Simulation summary

* bare Cu(111), RuO4 adsorbed on a full inhibitor layer of 3-hexyne (bound by hexyne → C6H9* + ½ H2; 2.7 per nm²), 1.48 nm² cell: r2SCAN+rVV10 (remark: the inhibitors move aside, over an unknown barrier) nearest-neighbour distance from the molecule's O to surface Cu 1.93 angstrom, height of the precursor's Ru relative to the undisturbed layer's topmost non-H atom -1.6 angstrom, net QTAIM (Bader) charge of the adsorbed species -2.12 e